DFT results

crystal	system	theory	remark	log10 of the ratio of the uptake rate on Ru(0001) to that on Si3N4 at 150 °C	log10 of the ratio of the uptake rate on Ru(0001) to that on Si3N4 at 250 °C	log10 of the ratio of the uptake rate on Ru(0001) to that on Si3N4 at 350 °C
bare Ru(0001) versus amorphous Si3N4 with 4.3 NH2 and 4.3 NH per nm²	initial uptake of tris(acetylacetonato)iridium with no inhibitor, precursor at 10 Pa	transition-state theory on r²SCAN+rVV10 (no better than guessing on published processes)	this method missed its lab check on sticking probabilities; first steps on ideal surfaces, not a film's selectivity; one patch of a glass that a learned potential made; the slab has a lower form; this approach missed its lab check on selectivity; uptake on Ru(0001) may be too high	16.5	14.7	13.5